DFT results

Q: What does PBEsol on r²SCAN geometries give for the intrinsic stacking fault (ISF) on (111) in cubic SiC (F-43m) (ε_zz = +3% (z ∥ plane normal), enthalpy at the corresponding fixed σ_zz) (remark: not checked against measurements)?
A: The planar fault energy is -26.5 mJ/m².